Computed values

Task: estimate the r²SCAN result for tetragonal HfZrZnAl (space group I-4m2).
Answer: reflectivity at 450 nm 46 %, reflectivity at 550 nm 50 %, reflectivity at 633 nm 52 % and reflectivity at 650 nm 52 %

Task: estimate the r²SCAN result for hexagonal Sr3Te2O9 (space group P63/mmc).
Answer: computed band gap Eg 3.22 eV

Task: estimate the r²SCAN result for tetragonal NpMn2Ge2 (space group I4/mmm).
Answer: orbital-resolved DOS at EF for Np 6d (eV⁻¹ per Np atom) 0.32, orbital-resolved DOS at EF for Np 5f (eV⁻¹ per Np atom) 0.20, orbital-resolved DOS at EF for Mn 3d (eV⁻¹ per Mn atom) 0.31, orbital-resolved DOS at EF for Ge 4s (eV⁻¹ per Ge atom) 0.013 and orbital-resolved DOS at EF for Ge 4p (eV⁻¹ per Ge atom) 0.11

Q: What does r²SCAN give for rhombohedral Au4Zn3 (space group R-3)?
A: The L* is 85, the a* coordinate in CIELAB color space is 8, the b* coordinate in CIELAB colour space is 4 and the chroma C* is 8.